Simulation summary

HSEsol gives cobalt-site rhodium (Rh$_{Co}$) in MnCoGe (P6$_{3}$/mmc) (1 in 12) a density of states N(E) averaged over approximately E$_{F}$ ± 0.4 eV of 0.256 states/eV per atom, a spin polarization ratio near the Fermi energy of -2.95 %, a net spin magnetic moment per cell of 53.31 μ_B and a largest atomic spin magnetic moment of 3.791 μ_B.
r²SCAN gives scandium-site lanthanum (La$_{Sc}$) (14-fold site) in Sc$_{3}$CAs (Cmcm) (5.56% La) a density of states N(E) averaged over approximately E$_{F}$ ± 0.4 eV of 0.704 states/eV per atom.
HSEsol gives a neutral cobalt-on-rhodium antisite (Co$_{Rh}$) (site 1 of 2) in Ru$_{2}$Rh$_{3}$CoAl$_{6}$ (I4/mmm) (24-atom cell) (remark: doubtful) a density of states N(E) averaged over approximately E$_{F}$ ± 0.4 eV of 0.197 states/eV per atom.
HSE06 predicts that Fe$_{2}$Ga (P2$_{1}$/m) has a density of states N(E) averaged over approximately E$_{F}$ ± 0.4 eV of 0.268 states/eV per atom, a spin polarization ratio near the Fermi energy of -20.15 % and a largest atomic spin magnetic moment of 3.001 μ_B.
LDA predicts that Al2MoW4 (R-3m) has a density of states N(E) averaged over approximately E$_{F}$ ± 0.4 eV of 0.729 states/eV per atom.
MS0 predicts that A15 Nb$_{3}$Ga has a density of states N(E) averaged over approximately E$_{F}$ ± 0.4 eV of 1.167 states/eV per atom.
GFN1-xTB (tight binding) gives Si$_{7}$C$_{3}$Ge$_{4}$ (P1) a density of states N(E) averaged over approximately E$_{F}$ ± 0.4 eV of 0.054 states/eV per atom.
PBEsol predicts that a neutral C vacancy in Zr3TaC2N2 (R-3m) (32-atom cell) has a density of states N(E) averaged over approximately E$_{F}$ ± 0.4 eV of 0.301 states/eV per atom.
r²SCAN predicts that a neutral interstitial oxygen atom (O$_{i}$) in NbCo$_{4}$Ag (F-43m) (24-atom cell) has a density of states N(E) averaged over approximately E$_{F}$ ± 0.4 eV of 0.845 states/eV per atom, a spin polarization ratio near the Fermi energy of -45.30 %, a net spin magnetic moment per cell of 22.65 μ_B and a largest atomic spin magnetic moment of 1.806 μ_B.
r²SCAN+SOC gives P substituting for S in Pd3S (Cmcm) (6.25% P) a density of states N(E) averaged over approximately E$_{F}$ ± 0.4 eV of 0.523 states/eV per atom.
HSE06 gives Y$_{4}$Au$_{3}$Zn (P4/mmm) a density of states N(E) averaged over approximately E$_{F}$ ± 0.4 eV of 0.475 states/eV per atom.
TM predicts that Sc$_{2}$NbPt$_{9}$ (P4/mmm) has a density of states N(E) averaged over approximately E$_{F}$ ± 0.4 eV of 0.399 states/eV per atom.
r²SCAN+rVV10 predicts that copper-site lithium (Li$_{Cu}$) (next to 4 Ag and 8 Al) in AgCu$_{3}$Al$_{12}$ (Fmmm) (1 in 6) has a density of states N(E) averaged over approximately E$_{F}$ ± 0.4 eV of 0.277 states/eV per atom.
PBEsol gives Ni substituting for Co in CaRuCoSi2 (I-4m2) (1 in 5) a density of states N(E) averaged over approximately E$_{F}$ ± 0.4 eV of 0.489 states/eV per atom.
vdW-DF-cx predicts that Ba$_{2}$TiFeO$_{6}$ (Fm-3m) has a density of states N(E) averaged over approximately E$_{F}$ ± 0.4 eV of 0.333 states/eV per atom, a spin polarization ratio near the Fermi energy of -1.21 % and a largest atomic spin magnetic moment of 2.863 μ_B.
r²SCAN+SOC predicts that aluminum-site zinc (Zn$_{Al}$) (15-fold site) in Nb$_{3}$CrAl$_{2}$C$_{2}$ (P3m1) (1 in 8) has a density of states N(E) averaged over approximately E$_{F}$ ± 0.4 eV of 0.436 states/eV per atom.